{"formula": "CrBr3", "sg": "R-3", "xc": "r2SCAN+U+rVV10", "C15 [GPa]": -1.8}
{"formula": "RbZn4(BO3)3", "sg": "P2/c", "xc": "r2SCAN meta-GGA", "C11 [GPa]": 79.1, "C12 [GPa]": 44.4, "C13 [GPa]": 59.6, "C22 [GPa]": 159, "C23 [GPa]": 50.6, "C33 [GPa]": 91.4}
{"formula": "ZnSc4Se3", "sg": "Cmmm, No. 65", "xc": "r2SCAN meta-GGA", "C11 [GPa]": 140, "C12 [GPa]": 30.7, "C13 [GPa]": 76.8, "C22 [GPa]": 167, "C23 [GPa]": 27.3, "C33 [GPa]": 142}
{"formula": "LaSiTe3", "sg": "P21/c, No. 14", "xc": "r2SCAN+rVV10", "C11 [GPa]": 51.4, "C12 [GPa]": 30.6, "C13 [GPa]": 24.3, "C22 [GPa]": 62.0, "C23 [GPa]": 36.9, "C33 [GPa]": 58.2}
{"formula": "La2Pd6As", "sg": "R-3m, No. 166", "xc": "r2SCAN meta-GGA", "C11 [GPa]": 161, "C12 [GPa]": 94.0, "C13 [GPa]": 102, "C33 [GPa]": 167, "C44 [GPa]": 29.2, "C14 [GPa]": 0.3}
{"formula": "C11H12OS2", "sg": "P-1, No. 2", "xc": "r2SCAN+rVV10", "C11 [GPa]": 19.5, "C12 [GPa]": 10.2, "C13 [GPa]": 11.2, "C22 [GPa]": 15.1, "C23 [GPa]": 8.9, "C33 [GPa]": 15.1}
{"formula": "Co3CrSe4", "sg": "P-43m, No. 215", "xc": "r2SCAN meta-GGA", "C11 [GPa]": 67.6, "C12 [GPa]": 20.1, "C44 [GPa]": 23.9}
{"formula": "GeSi7", "sg": "P-43m, No. 215", "xc": "r2SCAN meta-GGA", "C11 [GPa]": 163, "C12 [GPa]": 59.3, "C44 [GPa]": 80.2}
{"formula": "GeSbTe", "sg": "Pnna, No. 52", "xc": "r2SCAN+rVV10", "C44 [GPa]": 7.8, "C55 [GPa]": 8.5, "C66 [GPa]": 31.2}
{"formula": "Pd5Bi4", "sg": "C2/m, No. 12", "xc": "r2SCAN meta-GGA", "C44 [GPa]": 36.3, "C55 [GPa]": 31.0, "C66 [GPa]": 26.4, "C15 [GPa]": 1.9, "C25 [GPa]": 3.6, "C35 [GPa]": 4.4}
{"formula": "Ge(SO3)2", "sg": "P21/c, No. 14", "xc": "r2SCAN meta-GGA", "C44 [GPa]": 79.7, "C55 [GPa]": 54.2, "C66 [GPa]": 27.0, "C15 [GPa]": 8.2, "C25 [GPa]": 2.8, "C35 [GPa]": 1.8}
{"formula": "Sr4In5Ge2", "sg": "P2/m, No. 10", "xc": "r2SCAN meta-GGA", "C11 [GPa]": 68.0, "C12 [GPa]": 19.6, "C13 [GPa]": 24.3, "C22 [GPa]": 66.2, "C23 [GPa]": 20.9, "C33 [GPa]": 74.4}
{"formula": "Fe10O11", "sg": "P-1", "xc": "r2SCAN+U", "C45 [GPa]": 6.9, "C46 [GPa]": -2.3, "C56 [GPa]": 7.0}
{"formula": "La2PdCu3", "sg": "Fmmm, No. 69", "xc": "r2SCAN meta-GGA", "C11 [GPa]": 85.5, "C12 [GPa]": 55.8, "C13 [GPa]": 55.3, "C22 [GPa]": 113, "C23 [GPa]": 94.4, "C33 [GPa]": 115}
{"formula": "SrNiF5", "sg": "P21/c, No. 14", "xc": "r2SCAN+U", "C11 [GPa]": 77.8, "C12 [GPa]": 37.6, "C13 [GPa]": 41.0, "C22 [GPa]": 55.0, "C23 [GPa]": 18.4, "C33 [GPa]": 108}
{"formula": "Ti4NiC2", "sg": "Cmcm, No. 63", "xc": "r2SCAN meta-GGA", "C44 [GPa]": 105, "C55 [GPa]": 112, "C66 [GPa]": 140}